DFT results

Within MACE-MPA-0 (machine-learned potential), tetragonal Ca3BiPO7 [I4mm] is found to have a softest optical mode frequency at q = 0 (negative if unstable) of -326.5 cm⁻¹.
Within r²SCAN+rVV10, monoclinic HfPtS2Se2 [Pm] is found to have a softest optical mode frequency at q = 0 (negative if unstable) of 68.55 cm⁻¹.
WMoS3Se [P3m1] (+1% biaxial strain in the (0001) plane) was studied in PBE+D3(BJ), where its softest optical mode frequency at q = 0 (negative if unstable) equals 30.01 cm⁻¹, its average high-frequency dielectric constant equals 12.73 and its mean long-wavelength refractive index equals 3.568.
Within PBEsol, hexagonal ScInN2 [P-6m2] is found to have a softest optical mode frequency at q = 0 (negative if unstable) of 164.9 cm⁻¹.
wurtzite CdO was studied in MACE-MPA-0 (machine-learned potential), where its softest optical mode frequency at q = 0 (negative if unstable) equals 55.08 cm⁻¹.
cubic HfRh3 [Pm-3m] (-2.4% biaxial strain parallel to (001)) was studied in r2SCAN, where its softest optical mode frequency at q = 0 (negative if unstable) equals 129.9 cm⁻¹.
Within PET-OMat-S (machine-learned potential), monoclinic Ru4GeSi3 [Pm] is found to have a softest optical mode frequency at q = 0 (negative if unstable) of 118.6 cm⁻¹.
An ultrathin sheet of Hf2Zr3S10 (biaxially strained in plane by -1.2%) was studied in r2SCAN, where its softest optical mode frequency at q = 0 (negative if unstable) equals 26.95 cm⁻¹.
Within PBE, cubic Sc3InN4 [Pm-3m] (-0.8% biaxial strain parallel to (001)) is found to have a softest optical mode frequency at q = 0 (negative if unstable) of 153.2 cm⁻¹.
TaVC2 [P4/mmm] was studied in PET-OMat-S (machine-learned potential), where its softest optical mode frequency at q = 0 (negative if unstable) equals 200.0 cm⁻¹.
Within PBEsol, rhombohedral LiNCO [R3m] is found to have a softest optical mode frequency at q = 0 (negative if unstable) of 88.81 cm⁻¹, an average high-frequency dielectric constant of 2.582, a mean long-wavelength refractive index of 1.607 and an optical birefringence (extraordinary minus ordinary) of 0.332.
rhombohedral Zn4TeSe3 [R3m] was studied in Stillinger-Weber (force field), where its softest optical mode frequency at q = 0 (negative if unstable) equals 48.75 cm⁻¹.
Within PET-MAD-S 1.6+D3(BJ) (machine-learned potential), trigonal Ga8As7P [P3m1] (-0.8% biaxial strain parallel to (0001)) is found to have a softest optical mode frequency at q = 0 (negative if unstable) of 30.72 cm⁻¹.
Within PET-OMAD-S (machine-learned potential), Al5InN6 [P31m] (+3% biaxial strain in the (0001) plane, other dimensions held) is found to have a softest optical mode frequency at q = 0 (negative if unstable) of 162.9 cm⁻¹.
Within MACE-MPA-0 (machine-learned potential), orthorhombic TaWRu2 [Pmmm] is found to have a softest optical mode frequency at q = 0 (negative if unstable) of 67.12 cm⁻¹.
Within SevenNet-0 (machine-learned potential), CoNiSi4 [P4/mmm] (-1.5% biaxial strain in the (001) plane) is found to have a softest optical mode frequency at q = 0 (negative if unstable) of 103.6 cm⁻¹.